Computed values

Within DFT-r2SCAN, an O atom (bonded to 3 In and 1 Zn; to 2 In and 2 Zn without the defect; 2.03 Å from the defect) at an O vacancy (charge 0; the missing O was bonded to 1 In and 3 Zn; nearest metals Zn at 1.6 Å, In at 1.6 Å, Zn at 2.2 Å, Zn at 2.8 Å and In at 3.3 Å) in amorphous In-Zn oxide (In:Zn = 1:2) (remark: such values missed their lab check; a learned potential made the glass; it may ionize in a larger cell; the sign means little, as η is near 1) is found to have a ¹⁷O quadrupole coupling C_Q (eQV_zz/h) of 2.36 MHz and a quadrupole asymmetry parameter η of 0.95.
Within DFT-r2SCAN, an O atom (bonded to 2 In and 1 Zn at 1.93 to 2.07 Å) in amorphous In-Ga-Zn-O (In:Ga:Zn = 2:1:3) (non-defective cell, melt-quench realization 5) (remark: such values missed their lab check; a learned potential made the glass) is found to have a ¹⁷O quadrupole coupling C_Q (eQV_zz/h) of 5.31 MHz and a quadrupole asymmetry parameter η of 0.27.
An O atom (bonded to 1 In and 2 Ga; 3.11 Å from the defect) at interstitial H (charge -1; as a hydroxyl; nearest metals Ga at 2.3 Å, Ga at 2.3 Å, Zn at 2.8 Å, Zn at 3.0 Å and In at 3.0 Å) in amorphous In-Ga-Zn oxide (In:Ga:Zn = 1:2:1) was studied in LAK on r2SCAN geometries (remark: such values missed their lab check; a learned potential made the glass; metals trap two of the electrons, and in HSE06 such forms are almost never as stable as charge +1; includes a lasting rearrangement of the glass), where its ¹⁷O quadrupole coupling C_Q (eQV_zz/h) equals 3.83 MHz.
An O atom (bonded to 3 In at 2.02 to 2.12 Å) in amorphous In-Ga-O with In:Ga = 2:1 (non-defective cell, melt-quench realization 7) was studied in DFT-r2SCAN (remark: such values missed their lab check; a learned potential made the glass), where its ¹⁷O quadrupole coupling C_Q (eQV_zz/h) equals 4.94 MHz and its quadrupole asymmetry parameter η equals 0.18.